formula; functional; remark; insulator density [g/cc]; electronic dielectric constant of the gate insulator
amorphous Al2O3 on InGaAs2; r²SCAN; "a learned potential made the glass; this method failed its lab check"; 3.015; 2.713
amorphous AlNbO4 on 4H-SiC; r²SCAN; a learned potential made the glass; 3.511; 3.348
amorphous Sc0.9Sn0.1O1.55 on monolayer WS2; r²SCAN; "a learned potential made the glass; this method failed its lab check"; 4.028; 4.208
amorphous Al0.9P0.1O1.6 on top of 4H-SiC; r²SCAN; a learned potential made the glass; 2.654; 2.449
amorphous Ca0.8Si0.2O1.2 on top of GaN; r²SCAN; a learned potential made the glass; 2.894; 2.987
amorphous Al0.8Zr0.2O1.6 on top of GaN; r²SCAN; a learned potential made the glass; 3.479; 3.009
amorphous Al2Sr2O5 on 4H-SiC; r²SCAN; a learned potential made the glass; 3.651; 2.819
amorphous Sc0.8Ho0.2O1.09N0.27 on top of monolayer WSe2; r²SCAN; "a learned potential made the glass; this method failed its lab check"; 4.913; 4.816
amorphous Sr0.9Hf0.1O1.1 on top of Si; r²SCAN; "a learned potential made the glass; this method failed its lab check"; 4.689; 3.300
amorphous Sc0.8Al0.2O1.5 on top of GaN; r²SCAN; a learned potential made the glass; 3.555; 3.908
amorphous Al0.8Mg0.2O1.4 on top of Ge; r²SCAN; "a learned potential made the glass; this method failed its lab check"; 2.905; 2.667
amorphous AlO1.29N0.14 on top of monolayer WSe2; r²SCAN; "a learned potential made the glass; this method failed its lab check"; 3.122; 2.936
amorphous Al0.8Ga0.2O1.5 on GaN; r²SCAN; a learned potential made the glass; 3.468; 2.853
amorphous Al2O3 on top of InSb; r²SCAN; "a learned potential made the glass; this method failed its lab check"; 3.015; 2.713
amorphous Ti0.9Tb0.1O1.95 on top of 4H-SiC; r²SCAN; a learned potential made the glass; 3.767; 4.445
amorphous Ti0.7Si0.3O2 on monolayer WS2; r²SCAN; "a learned potential made the glass; this method failed its lab check"; 2.544; 3.260
amorphous Al0.9Ta0.1O1.6 on top of GaN; r²SCAN; a learned potential made the glass; 3.754; 2.881
amorphous Al1O1.09N0.27 on Si; r²SCAN; "a learned potential made the glass; this method failed its lab check"; 2.942; 2.980
amorphous Ti0.7Ca0.3O1.7 on top of Si3Ge; r²SCAN; "a learned potential made the glass; this method failed its lab check"; 3.287; 4.144
amorphous Ti0.8Ga0.2O1.9 on top of 4H-SiC; r²SCAN; a learned potential made the glass; 3.468; 4.238
amorphous Sr0.7Y0.3O1.15 on top of Ge; r²SCAN; "a learned potential made the glass; this method failed its lab check"; 4.418; 3.392
amorphous Sc0.7Mg0.3O0.82N0.35 on top of GaN; r²SCAN; a learned potential made the glass; 3.471; 4.699
amorphous Al0.8Ti0.2O1.6 on top of Si3Ge; r²SCAN; "a learned potential made the glass; this method failed its lab check"; 3.134; 3.111
amorphous Nb0.8Ti0.2O2.4 on monolayer WS2; r²SCAN; "a learned potential made the glass; this method failed its lab check"; 3.689; 4.135
amorphous Ba0.7Al0.3O1.15 on GaN; r²SCAN; a learned potential made the glass; 4.725; 3.229
amorphous AlO0.6N0.6 on top of GaAs; r²SCAN; "a learned potential made the glass; this method failed its lab check"; 3.007; 3.534
amorphous Ti0.7La0.3O1.59N0.18 on Si; r²SCAN; "a learned potential made the glass; this method failed its lab check"; 4.410; 4.755